Computed values

Nd2Fe2O3Se2 (I4/mmm) | r2SCAN | total moment (4f moments not included) 0.00 μB per formula unit
SmCrO4 (I4122) | r²SCAN+U | total moment (4f moments not included) 1 μB per formula unit | magnetic polarization J with 4f moments omitted 0.14 T
N$_4$NpPm$_2$ (Pbam) | r2SCAN | total moment (4f moments not included) 0.00 μB per formula unit
ErI$_6$Pu (R$\bar{3}$) | r²SCAN+rVV10 | total moment (4f moments not included) 0.00 μB per formula unit
pyrochlore Mn$_2$O$_7$Tm$_2$ | r²SCAN+U | total moment (4f moments not included) 6 μB per formula unit | magnetic polarization J with 4f moments omitted 0.59 T
GeMnO$_5$Pr (P$\bar{1}$) | r²SCAN+U | total moment (4f moments not included) 0.00 μB per formula unit
Ba$_3$HoO$_9$Pu$_2$ (P$\bar{3}$m1) | r2SCAN | total moment (4f moments not included) 0.00 μB per formula unit
Ge$_3$Li$_2$Tm$_3$ (Cmcm) | r2SCAN | total moment (4f moments not included) 0.93 μB per formula unit | magnetic polarization J with 4f moments omitted 0.068 T | degree of spin polarisation at the Fermi energy in per cent (4f moments omitted) 22
Ho$_3$Rb$_3$S$_8$U (R$\bar{3}$m) | r²SCAN+rVV10 | total moment (4f moments not included) 0.00 μB per formula unit
FeSb$_3$Sm (Pbcm) | r2SCAN | total moment (4f moments not included) 0.00 μB per formula unit
orthorhombic O$_3$SmTi | r²SCAN+U | total moment (4f moments not included) 1 μB per formula unit | magnetic polarization J with 4f moments omitted 0.19 T
Nd5Ga3 (I4/mcm) | r2SCAN | total moment (4f moments not included) 1.22 μB per formula unit | magnetic polarization J with 4f moments omitted 0.063 T | degree of spin polarisation at the Fermi energy in per cent (4f moments omitted) 6
TbMn2Ge2 (I4/mmm) | r2SCAN | total moment (4f moments not included) 0.00 μB per formula unit
FeLiNd$_2$O$_6$ (R$\bar{3}$) | r²SCAN+U | total moment (4f moments not included) 0.00 μB per formula unit
Cu$_3$O$_8$Pb$_2$SmSr$_2$ (P4/mmm) | r²SCAN+U | total moment (4f moments not included) 0.00 μB per formula unit
HoMnO3 (P63cm) | r²SCAN+U | total moment (4f moments not included) 1.33 μB per formula unit | magnetic polarization J with 4f moments omitted 0.25 T
BaFe$_2$NdO$_5$ (P4/mmm) | r²SCAN+U | total moment (4f moments not included) 0.00 μB per formula unit
AlCo$_2$Ho$_6$ (Immm) | r2SCAN | total moment (4f moments not included) 0.00 μB per formula unit
Dy$_2$Si$_4$Ti$_3$ (P4$_1$2$_1$2) | r2SCAN | total moment (4f moments not included) 1.38 μB per formula unit | magnetic polarization J with 4f moments omitted 0.10 T | degree of spin polarisation at the Fermi energy in per cent (4f moments omitted) -6
Dy6SbO12 (R-3) | r2SCAN (remark: 4f levels left out) | total moment (4f moments not included) 1 μB per formula unit | magnetic polarization J with 4f moments omitted 0.045 T | degree of spin polarisation at the Fermi energy in per cent (4f moments omitted) -100
Dy2CuB8O16 (P21/c, monoclinic) | r²SCAN+U | total moment (4f moments not included) 1 μB per formula unit | magnetic polarization J with 4f moments omitted 0.044 T
Ra2PmRuO6 (Fm-3m) | r2SCAN | total moment (4f moments not included) 0.00 μB per formula unit
Pr5CuBi3 (P63/mcm, hexagonal) | r²SCAN+rVV10 | total moment (4f moments not included) 0.83 μB per formula unit | magnetic polarization J with 4f moments omitted 0.036 T | degree of spin polarisation at the Fermi energy in per cent (4f moments omitted) 10
CdNdTl (P6$_3$/mmc) | r2SCAN | total moment (4f moments not included) 0.28 μB per formula unit | magnetic polarization J with 4f moments omitted 0.041 T | degree of spin polarisation at the Fermi energy in per cent (4f moments omitted) -30
CdNdNi$_4$ (F$\bar{4}$3m) | r2SCAN | total moment (4f moments not included) 0.73 μB per formula unit | magnetic polarization J with 4f moments omitted 0.096 T | degree of spin polarisation at the Fermi energy in per cent (4f moments omitted) -45
HoCr2Si2 (I4/mmm, tetragonal) | r2SCAN | total moment (4f moments not included) 0.00 μB per formula unit
BaPr2NiO5 (Immm) | r²SCAN+U | total moment (4f moments not included) 0.00 μB per formula unit
CoGa$_3$Tb$_8$ (P6$_3$mc) | r2SCAN | total moment (4f moments not included) 0.00 μB per formula unit
Mn$_2$Nd (Ama2) | r2SCAN | total moment (4f moments not included) 0.07 μB per formula unit | magnetic polarization J with 4f moments omitted 0.013 T | degree of spin polarisation at the Fermi energy in per cent (4f moments omitted) -39
TmCrO3 (Pnma) | r²SCAN+U | total moment (4f moments not included) 0.00 μB per formula unit
DyMn6Sn6 (P6/mmm) | r2SCAN | total moment (4f moments not included) 0.00 μB per formula unit
ErMn$_2$Si$_2$ (I4/mmm) | r2SCAN | total moment (4f moments not included) 0.00 μB per formula unit